{"compound": "Ge(100)-(2×1), with one Cl on each dimer atom, after replacing 6.3 Cl per nm² by F", "system": "removal of one surface atom as GeF2(g), 1.28 nm² cell", "method": "HSE06//r2SCAN+rVV10", "remark": "not checked against measurements; an upper bound", "removal energy at the easiest site found, with any ligands taken from the surface [eV]": 2.62}
{"compound": "initially bare Si0.5Ge0.5(100), with buckled dimers (p(2×2)), after adsorbing 4.9 HF per nm²", "system": "removal of one surface atom as GeF4(g), 1.23 nm² cell", "method": "RPBE//r2SCAN+rVV10", "remark": "not checked against measurements; a rebuilt layer, which a real surface needn't reach; an upper bound; one random arrangement of the alloy", "removal energy at the easiest site found, with any ligands taken from the surface [eV]": 6.02}
{"compound": "SrO-terminated tetragonal SrTiO3 (001), originally clean, after adsorbing 9.9 HBr per square nanometre", "system": "removal of one surface atom as SrBr2(g), 1.21 nm² surface cell", "method": "RPBE//r2SCAN+rVV10", "remark": "not checked against measurements; a lower structure may exist; a rebuilt layer, which a real surface needn't reach; an upper bound", "removal energy at the easiest site found, with any ligands taken from the surface [eV]": 2.33}
{"compound": "Cl adsorbed on clean Si(111)-2×2 (adatom and rest-atom structure), 10.4 atoms/nm²", "system": "removal of one surface atom as SiCl2(g), 1.53 nm² surface cell", "method": "HSE06//r2SCAN+rVV10", "remark": "not checked against measurements; a rebuilt layer, which a real surface needn't reach; an upper bound", "removal energy at the easiest site found, with any ligands taken from the surface [eV]": 1.36}